Calculated properties

[r²SCAN] B diffusion along the coincidence interface of Rh(111) with Si-terminated 3C-SiC(111), matched at 4:3 surface cells, rotated by 30°, SiC strained by 0.7% and 0.7% (remark: this method missed its lab check; an idealized interface): activation energy Q for diffusion parallel to [-101], incl. any defect formation = 1.59 eV, activation energy Q for diffusion parallel to [1-21], incl. any defect formation = 1.59 eV, activation energy difference relative to bulk diffusion, along the easiest direction = -0.57 eV, ΔQ + E_seg for the direction of lowest activation energy, with ΔQ = Q_gb − Q_bulk = -0.88 eV
[r²SCAN] Aurivillius-phase SBT in Cmc2_1, No. 36, Ir substitutional on Bi (remark: this charge state isn't settled): d_NN(Ir–O) at q = +4 = 1.70 angstrom, Ir off-site displacement, q = +4 = 0.60 angstrom, d_NN(Ir–O) at q = +3 = 1.73 angstrom, Ir off-site displacement, q = +3 = 0.65 angstrom
[r²SCAN] Cu at the Σ5 (210)[001] symmetric tilt grain boundary in bcc W, one solute atom per 0.90 nm² (remark: only its sign was checked against measurements): Rice-Wang ΔW_sep per solute, most favorable free-surface site on either side of the fracture (< 0 embrittling) = -0.77 eV, segregation-induced change in ideal work of fracture per unit area, solute at its most stable site on either fracture surface = -0.14 J/m^2
[HSE06] N on O's site with added H near the interface of amorphous Al2O3 on amorphous InGaZn4O7, 2.2 Å into the amorphous InGaZn4O7 from interface 1 (remark: one site in one model; includes a wider rearrangement of the stack; the passivant doesn't stay bonded at the defect; an unsure charge correction; not checked against measurements): binding energy of H relative to a free H atom (positive if bound), charge state +4 before and after binding = 3.07 eV
[PBEsol] boron substituted on a Si site at the CSL interface between C54-type TiSi2(001) and bcc Ta(110), area per solute atom 1.18 nm², surface unit cell ratio 6:15, rotation angle 10.7°, Ta strain 1.6% and 0.2%, axis convention a < b < c (remark: the same calculation in r2SCAN missed its lab check; an idealized interface, with no sites tried inside the Ta; may depend strongly on the coverage; the conductor would break within itself first): solute-induced change in the work of separation per solute atom in the Rice-Wang model, solute on the Ta side after fracture (negative = embrittling) = 0.57 eV
[ωB97M-V/SMD//B3LYP-D4] cleavage of the Si–Br bond in Si(SiH3)3–Br (a cluster model of halogen-etched silicon) by H3PO4 in aqueous solution, 3 extra explicit H2O, [etchant] = 1 M, associative pathway (remark: this method missed its lab check): free energy ΔG of the reaction intermediate referenced to infinitely separated reactants (adduct, 25 °C) = 6.3 kJ/mol, Gibbs energy of the Si–Br cleavage/H-transfer transition state TS2 at 25 °C relative to the reactants at infinite separation = 14.8 kJ/mol
[HSE06] wurtzite gallium(III) nitride, Mg substitutional on Ga adjacent to an In substitutional on Ga, charge 0, spin 1/2, about C1 symmetry, nucleus: Mg with 4 N at 2.03 to 2.05 Å, part of the defect, 2.05 Å from the atom with the most spin (remark: may not be the lowest state of this charge; the cell is far too small for this state; sensitive to the k-mesh; the isotropic part lacks core polarization): smallest-magnitude principal value of the ²⁵Mg hyperfine tensor = 2.34 MHz, principal value of A(²⁵Mg) with the second-largest magnitude = 2.98 MHz, ²⁵Mg principal hyperfine coupling constant of largest magnitude = 3.01 MHz
[RPBE] single Ti adatom at a type-A step edge (square microfacet) of Ag(111) (remark: the adatom is metastable, as it's lower once it enters or rearranges the surface): total-energy difference, adatom at the base of the step minus adatom on the terrace = -0.638 eV
[optB88-vdW//rev-vdW-DF2] breakdown of Si(CH3)3 already adsorbed on cobalt (0001) into Si(CH3)2* and CH3* (remark: not checked against measurements): ΔE_rxn (species adsorbed separately) = -0.03 eV
[HSE06] single Fe atom adsorbed on a suspended 2H-MoTe2 monolayer (remark: the same atoms are lower as another defect; not checked against measurements): binding energy of the free neutral atom to the sheet (positive if bound) = 0.70 eV
[r2SCAN+rVV10] P42/nmc-phase Hf0.5Zr0.5O2 whose cation sites are 18.8% Tb and whose O sites are 4.69% vacant, the vacancies compensating the dopant, fully relaxed, single Hf13Zr13Tb6O61 SQS (remark: this method missed its lab check; the tetragonal cell is distorted, and is tetragonal only on average; nearer to cubic than to tetragonal): average low-frequency dielectric constant at constant strain = 29.6, lowest principal low-frequency permittivity at constant strain, electronic plus ionic = 26.4, ε_2^S (static, ε_1^S ≤ ε_2^S ≤ ε_3^S, principal values) = 28.2, highest principal static k value at fixed strain = 34.3
[PBEsol ΔSCF on r2SCAN+rVV10 geometries] fluorinated monoclinic HfO2(001), with 7.6 bridging F per nm², surface Hf atom (bonded to 4 O and 2 F, and to F of the adsorbate; 1.0 Å below the adsorbate-free surface's top heavy atom) beside intact adsorbed SiF4, coverage 0.95 per nm² (remark: its lab check passed, but had no case like this; one of several forms of this termination; the surface is metastable, as it has a lower form; its calibration, in a metal, may not carry over; at best metastable, as a reacted form is lower; less sure for a transition metal in a compound): Hf 4f7/2 BE (vs. E_vac of the adsorbate-free surface, one-point calibration to experiment) = 22.97 eV